Simulation summary

When atomic H adsorbed on hydroxylated bixbyite In2O3(111), with 3.4 bridging OH per nm² (coverage of 0.56 nm⁻²) is calculated with r²SCAN+rVV10 (remark: a self-trapped state could be lower; the gap nearly closes, so it's sensitive to the cell and method), the q$_{ads}$ (Bader, net) is 0.57 e, the vacuum level shift ΔE$_{vac}$ due to adsorption is -0.36 eV and the absolute value of the Hirshfeld magnetic moment on the adsorbate is 0.00 Bohr magnetons.
We ran ωB97M-V/SMD//B3LYP-D4 on Si nitride Si-N bond cleavage by H$_2$F$_3$⁻ (Si(NHSiH$_3$)$_3$-NH$_2$ cluster, aqueous phase) (3 added explicit waters, c(etchant) = 1 mol/L, along the associative path) (remark: this method missed its lab check; ωB97M-V's Si-N barriers are far below those from measured etch rates) and found that its ΔG‡ at 25 °C (maximum rise in G from the reactants or any prior minimum) is 24.3 kJ mol⁻¹ and its decadic logarithm of the Eyring–Polanyi rate per bond in s⁻¹ at 25 °C with etchant at 1 mol dm⁻³ is 8.5.
When the gas-phase reaction WO2I → WOI + O is calculated with a collision-limit estimate on ωB97M(2)//PBE0-D3(BJ) with Lindemann falloff (remark: not checked against measurements), the upper bound on the rate constant as log10(k/s⁻¹), 300 °C, 100 Pa N$_2$ is -48.6.
When V_O near the SiO$_2$/Si(001) interface (0.0 Å into the Si from interface 1, total charge +1, reaction: Si-H-Si → Si-Si + H on a nearby anion) is calculated with HISS + transition-state theory with a kT/h prefactor (remark: one path at one site in one model; more than one step, with one saddle converged; not checked against measurements), the common logarithm of the forward rate coefficient in s⁻¹, with zero-point correction, at 125 °C is -7.2, the common logarithm of the forward rate coefficient in s⁻¹, with zero-point correction, at 400 °C is 1.3, the base-10 logarithm of the reverse rate constant (s⁻¹) including zero-point energy at 125 °C is -2.1 and the base-10 logarithm of the reverse rate constant (s⁻¹) including zero-point energy at 400 °C is 4.3.
When intact adsorbed hexafluoroacetylacetone (enol) on clean Ir(111) (surface coverage 0.98 nm⁻²) is calculated with r²SCAN on r²SCAN+rVV10 geometries, the work function with the adsorbate present is 5.69 eV.
We ran vdW-DF2 on SiMe(OMe)3 adsorbed on bare Cu(111) (intact molecule, surface coverage 1.14 nm^-2) (remark: the same calculation in r2SCAN+rVV10 missed its lab check) and found that its adsorbate binding energy E$_b$ (more negative = stronger binding) is -0.57 eV.
We ran HSE06 on r²SCAN geometries on an O atom (bonded to 2 In and 1 Ga; 2.68 Å from the defect) at an O vacancy holding one H (charge -1; as H on metal; the missing O was bonded to 1 In and 2 Ga; nearest metals Zn at 1.7 Å, In at 1.8 Å, In at 2.3 Å, In at 2.4 Å and Ga at 3.5 Å) in amorphous In-Ga-Zn-O (In:Ga:Zn = 4:1:1) (remark: such values missed their lab check; a learned potential made the glass; metals trap two of the electrons, and in HSE06 such forms are almost never as stable as charge +1) and found that its ¹⁷O quadrupolar coupling constant C_Q is 5.56 MHz.
We ran DD-RSH-CAM on Ta on Hf's site in HfZrO4 in Cmmm (remark: the carriers may be the host's own; a charge may not be stable; a further charge may be stable; this method missed its lab check) and found that its lowest stable net charge is -3 e.
When Y on B's site in cubic BAs in F-43m (neutral, Y relaxed off the site, like an interstitial beside a vacancy, 1e20 defects/cm³) is calculated with r²SCAN + T-matrix and Boltzmann transport (remark: this method missed its lab check), the κ$_L$ (300 K, defect mass perturbation only) is 185 W m⁻¹ K⁻¹ and the κ$_{lat}$ at room temperature with the defect modeled as a pure force-constant perturbation is 105 W m⁻¹ K⁻¹.
When antisite zinc on the gallium sublattice complexed with hydrogen at an interstitial site in InGaZnO$_4$ (IGZO) in No. 10 (Ga and Zn ordered in rows, charge 0, Cs symmetry, local vibrational mode: the 3rd highest of 3, a bend or wag of H across its bond to O) is calculated with RPBE at r²SCAN's lattice, the ν$_{harm}$ is 811 cm⁻¹.
When the aqueous conversion of [Ga(HS)(H2O)5]²⁺ (octahedral, singlet) to [Ga(HS)(H2O)4]²⁺ (trigonal bipyramidal, singlet) (balanced by liquid water; ligand, in any protonation state: sulfide) is calculated with PBE0-D3(BJ)/SMD//B3LYP-D4 with no outer waters (remark: not checked against measurements), the change in standard Gibbs free energy at 25 °C is 16.5 kJ mol⁻¹.
When the gas-phase dissociative ionization e⁻ + AlMe2Cl → AlMeCl + CH3⁺ + 2 e⁻ is calculated with ωB97M-V//ωB97X-D3(BJ) (remark: not checked against measurements), the thermochemical onset at 0 K is 13.37 eV.
We ran transition-state theory on ωB97M-V//PBE0-D3(BJ) on the gas-phase reaction Zr(vinyl)Cl3 → ZrHCl3 + C2H2 (remark: not checked against measurements; the saddle lies below the separated products) and found that its log10 of the high-pressure-limit rate constant in s⁻¹ at 200 °C is -5.6, its log10 of the high-pressure-limit rate constant in s⁻¹ at 300 °C is -2.3 and its log10 of the high-pressure-limit rate constant in s⁻¹ at 400 °C is 0.1.
When the reaction CH$_2$CHCHCH* + O* → CH$_2$CHCCH* + OH* on the Ru(10$\bar{1}$5) surface is calculated with optB88-vdW//rev-vdW-DF2 (remark: not checked against measurements), the reaction energy for separately adsorbed reactants and products is -0.11 eV.
We ran rev-vdW-DF2 on Ta(NH) adsorbed on N-terminated ε-TaN(10-11) (remark: this method missed its lab check) and found that its E$_f$ [reference phases: Ta(s), NH$_3$(g), H$_2$(g)] is -0.56 eV.
When the band of the rock of SiH2 bonded to Ge and Si (mixed with the motion of the slab's own bonds; one mode per cell) at the reacting site before the step SiH2* → SiH* + H* (bridging neighbouring atoms of two dimers in one row (Si and Ge)) on otherwise pristine 2×1-reconstructed silicon (001) surface (A$_{cell}$ = 2.4 nm²) is calculated with r²SCAN+rVV10 (remark: not checked against measurements; this method's intensities are noisy on Si and Ge, and weak ones by twofold or more), the surface-normal component of the infrared intensity per cell is 0.7 km/mol.
When the TS of the silylation Pt(CH$_2$CHCH$_2$)$_2$(g) + Si$_2$H$_6$(g) → Pt(CH$_2$CHCH$_2$)(SiH$_3$)(g) + SiH$_3$CH$_2$CHCH$_2$(g) (step 1 of 2 along the singlet reaction coordinate) is calculated with ωB97X-D3(BJ), the length of the Pt–C bond that is cleaved in the reaction is 2.14 angstrom, the Mayer bond order (MBO) of the Pt–C bond cleaved during the reaction is 1.78, the breaking Si–Si bond length is 2.43 angstrom, the Si–Si Mayer bond order (breaking bond) is 0.83, the Pt–Si distance (bond formed in the reaction) is 2.69 angstrom and the Pt–Si Mayer BO (bond made in the reaction) is 0.30.
We ran r2SCAN on a self-supporting film (orientation (101), thickness 0.37 nm) of CuAl$_2$ (copper dialuminide) in No. 140 (slab of 6 atomic planes cleaved to leave Al 0.34 Å above the underlying Cu plane on each face, conduction along [1$\bar{1}$$\bar{1}$] at 300 K) (remark: not checked against measurements) and found that its ballistic Landauer conductance per unit width at μ − E$_F$ = -0.2 eV is 5.08 G₀/nm, its ballistic Landauer conductance per unit width at μ − E$_F$ = -0.1 eV is 4.56 G₀/nm, its ballistic Landauer conductance per unit width at μ − E$_F$ = +0.1 eV is 3.98 G₀/nm and its ballistic Landauer conductance per unit width at μ − E$_F$ = +0.2 eV is 3.71 G₀/nm.
We ran r²SCAN+rVV10 with spin–orbit coupling on Cl on Se's site beside Cl on Se's site in the same plane in free-standing monolayer 2H-WSe2 (remark: such values missed their lab check) and found that its (-/0) CTL above the VBM is 1.37 eV, its (-/0) CTL below the CBM is 0.05 eV and its Fermi-level position of the 0/-1 charge-state transition, with the vacuum level as zero is -3.72 eV.
We ran HSE06 on O interstitial near the amorphous SiO$_2$/amorphous InGaZnO$_4$ interface (in amorphous InGaZnO$_4$, 3.0 Å away from interface 2, relaxed coordination 1 × In + 1 × O in charge state +1 and 3 × In in charge state -2) (remark: one site in one model; one charge is only metastable; the glass itself may hold the carrier; includes a wider rearrangement of the stack; this method missed its lab check) and found that its 0/-1 trap level above the valence band edge of amorphous InGaZnO$_4$ is 3.14 eV, its energy from the 0/-1 transition level up to the amorphous InGaZnO$_4$ CBM is -0.52 eV, its 0/-1 trap level above the valence band edge of amorphous SiO$_2$ is 4.31 eV and its energy from the 0/-1 transition level up to the amorphous SiO$_2$ CBM is 3.16 eV.
We ran r²SCAN ΔSCF on an Al atom (bonded to 3 O at 1.74 to 1.78 Å and 1 Pt at 2.45 Å; 2.1 Å into the amorphous Al2O3 from the electrode's outer plane) in a stack of a-Al$_2$O$_3$ with Pt(111) top and bottom electrodes (remark: atoms' shifts narrowly missed their lab check; one small model of the interface; the oxide's binding energies are probably too high) and found that its aluminum 2p photoelectron binding energy E$_b$ below the Fermi level, calibrated to one experimental reference line is 72.91 eV.
We ran r2SCAN on O-site vacancy in amorphous quaternary In–Ga–Zn–O, In:Ga:Zn = 1:3:6 (mean for O sites in In1Ga2 coordination) (remark: a learned potential made the glass; not checked against measurements) and found that its ΔE$_{site}$ relative to the average oxygen site (charge +2) is 0.43 eV.
When a stack of α-In2Se3 (fourfold side down), α-In2Se3 (fourfold side up) and α-In2Se3 (fourfold side down) (bottom to top) in AbBcA CbAaC BcCaB stacking (sites lettered from the bottom, anions in capitals) is calculated with HSE06 on r²SCAN+rVV10 geometries (remark: not checked against measurements), the mean on-site electrostatic potential of layer 2 with respect to that of layer 1 (layers labeled from the bottom) is -6.7 mV and the mean on-site electrostatic potential of layer 3 with respect to that of layer 2 (layers labeled from the bottom) is -11.6 mV.
We ran PBEsol ΔSCF on r²SCAN+rVV10 geometries on an S atom (bonded to 2 O, and to 2 Rh of the surface) of intact adsorbed SO2 on clean Rh(111) (surface coverage 1.01 nm⁻²) (remark: not checked against measurements) and found that its ΔBE(S 2p3/2) vs. S bonded to 2 O in gas-phase SO$_2$, after adding the work function Φ of the adsorbate-free surface is -4.30 eV.
We ran optB88-vdW//rev-vdW-DF2 on an adlayer of atomic Ta on Si-terminated TaSi2(10-12) (1.53 nm² cell) (remark: not checked against measurements; the surface itself rearranges; lies above a mixture of thinner and denser layers in rev-vdW-DF2; may be far too high, as forms that rebuild the surface were set aside) and found that its mean formation energy per adsorbate at 5.9 per nm², against Ta(s) is 0.37 eV, its mean formation energy per adsorbate at 9.8 per nm², against Ta(s) is 0.55 eV and its mean formation energy per adsorbate at 15.7 per nm², against Ta(s) is 0.38 eV.
When H interstitial in 2:1:3 (In:Ga:Zn) amorphous In-Ga-Zn oxide is calculated with DD-PBE0 (remark: a learned potential made the glass; not checked against measurements; leaves out levels buried in the valence band; some of its traps are shallow in r2SCAN, and may ionise in a larger cell), the standard deviation over sites of the filled Kohn-Sham defect level (charge -1, as a hydroxyl beside two trapped electrons) is 0.48 eV.
We ran ωB97X-D3(BJ) on gaseous BH(OMe)2 (name: dimethoxyborane) and found that its Hirshfeld partial charge on boron is 0.24 e, its Hirshfeld partial charge on the terminal hydrogen bound to the central boron is -0.06 e and its Hirshfeld charge per OMe ligand is -0.10 e.
When polar Pca2₁ ZrO$_2$ containing Al on 6.25% of cation sites together with compensating O-site vacancies on 1.56% of O sites ((001) film, +1% biaxial strain, Zr$_{30}$Al$_2$O$_{63}$ SQS cell, homogeneous polarization switching via the tetragonal phase) is calculated with r²SCAN+rVV10 (remark: not checked against measurements; the tetragonal structure is distorted; the reversed state isn't stable), the barrier toward the tetragonal phase is 12.7 meV per formula unit.
We ran r²SCAN+rVV10 on the planar-constrained layered hexagonal phase of GaN with scandium occupying entire c-axis columns at a cation fraction of 16.7% (Ga$_{40}$Sc$_8$N$_{48}$ supercell, cell shape and volume relaxed to zero stress) and found that its average Bader charge of Ga is 1.69 e, its average Bader charge of Sc is 1.91 e and its average Bader charge of N is -1.73 e.
When the gas-phase dissociative ionization e⁻ + ZnMe(NMe2) → ZnMe + NMe2⁺ + 2 e⁻ is calculated with CCSD(T)//ωB97X-D3(BJ) (remark: not checked against measurements; a ground state's spin is unsure; the ion is taken intact, though it has a lower isomer), the thermochemical onset at 0 K is 12.13 eV.
We ran HSE06 on monoclinic ZrO$_2$ of space group P21/c doped with La (6.25% of cation sites) and Y (6.25% of cation sites), compensated by vacancies on 3.12% of O sites (fully relaxed, single Zr$_{28}$La$_2$Y$_2$O$_{62}$ SQS) (remark: not checked against measurements) and found that its calculated energy gap (counting any defect levels) is 5.35 eV.
We ran r²SCAN+rVV10 on one Ga atom on a free-standing octahedral (1T) TiS$_2$ monolayer missing one S atom from the upper face and a nearest S atom from the lower face (remark: not checked against measurements; the empty opening is metastable; assumes that the spin changes freely) and found that its permeation barrier across the sheet, referenced to the landing site is 1.36 eV.